Simulation summary

Calculations on Te52Ge30In18 glass with r2SCAN+rVV10 (remark: a learned potential made the glass; this method failed its lab check; its conductivities tend to be low) yield a κAF(100 K) of 0.147 W/(m·K), a κAF(150 K) of 0.153 W/(m·K), a κAF(200 K) of 0.156 W/(m·K), a κAF(250 K) of 0.157 W/(m·K), a κAF(400 K) of 0.158 W/(m·K) and a κAF(500 K) of 0.159 W/(m·K). With DFT (r2SCAN), we obtain for amorphous Zn70Sn18In12 oxide (remark: a learned potential made the glass) a zero-frequency dielectric constant of 14.091.